According to HSE06, Pb3ZnSTe3 (space group R3m) (remark: doubtful: the cell may not be fully relaxed) has a calculated electronic band gap of 0.44 eV.
At the r2SCAN level, AuNiTa2 (space group No. 99) shows a calculated electronic band gap of 0.00 eV.
At the HSE06 level, Cd6Se5Te (space group No. 156) shows a calculated electronic band gap of 0.90 eV.
According to LDA, TeSe2 (space group C2/m) has a calculated electronic band gap of 0.16 eV.